La-Ru-In compound La₅RuIn₂ in Pbam, orthorhombic / r2SCAN / product of resistivity and electron mean free path along the least favourable axis: 32.3 ×10⁻¹⁶ Ω m²
francium thallium chloride (FrTl₃Cl₄) in Cmmm, orthorhombic / r²SCAN+rVV10 / energy offset between the first and second valence bands: 0.26 eV
HgN₂F₂ in C2/m, monoclinic / r²SCAN+rVV10 / volume per atom: 16.6 Å3/atom
Li₃Tl(NO₃)₄ in R32, rhombohedral / r2SCAN / in-plane electron effective mass m*ab: 7.4 m_0 / electron effective mass along c: 12 m_0